Simulation summary

## amorphous multicomponent oxide with In, Ga and Zn cations in a mole ratio of 3:2:1, In atom (bonded to 6 O at 2.05 to 2.40 Å), defect-free, melt-quenched sample 4
DFT-r2SCAN results
remark: such values missed their lab check, which had only other elements; a learned potential made the glass
quadrupole coupling constant C_Q of ¹¹⁵In: -236 MHz
quadrupolar asymmetry: 0.70

## amorphous ternary oxide containing indium and zinc in a mole ratio of 2 to 1, In atom (bonded to 6 O; 3.83 Å from the defect) at interstitial H (charge -1; as a hydroxyl; nearest metals In at 2.4 Å, In at 2.5 Å, Zn at 2.6 Å, In at 2.7 Å and In at 2.8 Å)
HSE06 on r2SCAN geometries results
remark: such values missed their lab check, which had only other elements; a learned potential made the glass; it may ionize in a larger cell; metals trap two of the electrons, and in HSE06 such forms are almost never as stable as charge +1; includes a lasting rearrangement of the glass; the sign means little, as η is near 1
quadrupole coupling constant C_Q of ¹¹⁵In: -97 MHz

## amorphous In-Ga oxide (In:Ga = 2:1), In atom (bonded to 5 O at 2.08 to 2.38 Å), defect-free, quenched sample 5
DFT-r2SCAN results
remark: such values missed their lab check, which had only other elements; a learned potential made the glass
quadrupole coupling constant C_Q of ¹¹⁵In: 234 MHz
quadrupolar asymmetry: 0.89

## amorphous multicomponent oxide with In, Ga and Zn cations in a mole ratio of 10:1:1, In atom (bonded to 6 O; 2.60 Å from the defect) at interstitial H (charge +1; as a hydroxyl; nearest metals In at 2.5 Å, In at 2.6 Å, In at 2.6 Å, In at 2.7 Å and In at 3.2 Å)
HSE06 on r2SCAN geometries results
remark: such values missed their lab check, which had only other elements; a learned potential made the glass; the sign means little, as η is near 1
quadrupole coupling constant C_Q of ¹¹⁵In: 73 MHz

## amorphous ternary oxide containing indium and zinc in a mole ratio of 5 to 1, In atom (bonded to 6 O; 3.45 Å from the defect) at interstitial H (charge +1; as a hydroxyl; nearest metals In at 2.6 Å, In at 2.7 Å, In at 2.8 Å, In at 2.9 Å and In at 3.1 Å)
LAK on r2SCAN geometries results
remark: such values missed their lab check, which had only other elements; a learned potential made the glass
quadrupole coupling constant C_Q of ¹¹⁵In: 102 MHz

## amorphous multicomponent oxide with In, Ga and Zn cations in a mole ratio of 2:1:3, In atom (bonded to 4 O at 2.01 to 2.14 Å), defect-free, melt-quenched sample 6
DFT-r2SCAN results
remark: such values missed their lab check, which had only other elements; a learned potential made the glass
quadrupole coupling constant C_Q of ¹¹⁵In: 346 MHz
quadrupolar asymmetry: 0.38

## am-In$_2$O$_3$, In atom (bonded to 6 O at 2.09 to 2.53 Å), defect-free, melt-quenched sample 6
DFT-r2SCAN results
remark: such values missed their lab check, which had only other elements; a learned potential made the glass
quadrupole coupling constant C_Q of ¹¹⁵In: 328 MHz
quadrupolar asymmetry: 0.58

## amorphous In-Ga-Zn oxide (In:Ga:Zn = 4:1:1), In atom (bonded to 6 O; 3.23 Å from the defect) at an O vacancy with one H 3.7 Å away (charge -1; as H on metal; the missing O was bonded to 4 In; the metals nearest to the vacant site are Ga at 1.7 Å, In at 1.7 Å, In at 1.8 Å, In at 3.2 Å and Zn at 3.6 Å)
LAK on r2SCAN geometries results
remark: such values missed their lab check, which had only other elements; a learned potential made the glass; it may ionize in a larger cell; metals trap two of the electrons, and in HSE06 such forms are almost never as stable as charge +1
quadrupole coupling constant C_Q of ¹¹⁵In: -182 MHz